Computed values

SrSnTi2O6 [R3]
functional: DFT-LDA
remark: doubtful
average electron effective mass: 3.69 m_e

SbGaO3 [Pnma, #62]
functional: LAK
average electron effective mass: 1.00 m_e

NaBaTiBiO6 [F-43m, #216], biaxial ε_∥ = -1%, (001) plane
functional: r2SCAN meta-GGA
remark: doubtful
average electron effective mass: 0.35 m_e

PbHg3Se3Te [Pmm2, #25]
functional: r2SCAN meta-GGA
average electron effective mass: 0.22 m_e

BaPbHf2O6 [Fm-3m, #225]
functional: HSE06 hybrid DFT
average electron effective mass: 0.37 m_e

RbYbSe2 [P6_3/mmc, #194]
functional: mTASK
average electron effective mass: 0.57 m_e

Mg3TeSe2 [Immm, #71], (010) plane strained biaxially by +2%, remaining dimensions unchanged
functional: r2SCAN meta-GGA
average electron effective mass: 0.27 m_e

Pb2NbIrO6 [Fm-3m, #225]
functional: DFT-LDA
average electron effective mass: 0.26 m_e

orthorhombic-I HfO2 [Pbca], +1.5% shear strain between [001] and [010]
functional: DFT (PBEsol)
average electron effective mass: 1.16 m_e

W3MoO12 [I4mm, #107], at a pressure of 6 GPa
functional: DFT (PBEsol)
remark: doubtful
average electron effective mass: 0.23 m_e

Y4Hf3Ge3O18 [Cm, #8]
functional: DFT (PBEsol)
remark: doubtful
average electron effective mass: 0.67 m_e

CaMoO4 [I4_1/a, #88], at a pressure of 16 GPa
functional: TASK
average electron effective mass: 3.91 m_e

SnSiO4 [Cc]
functional: DFT (PBEsol)
average electron effective mass: 0.54 m_e

HfZr2S5Te [P1], -1% biaxial strain in the (001) plane
functional: rev-vdW-DF2
remark: doubtful
average electron effective mass: 0.49 m_e

AgTeO3 [P2_1/m, #11]
functional: DFT (PBEsol)
remark: doubtful
average electron effective mass: 2.16 m_e

K2PdS2 [Pbam, #55]
functional: LDA (VWN)
average electron effective mass: 0.75 m_e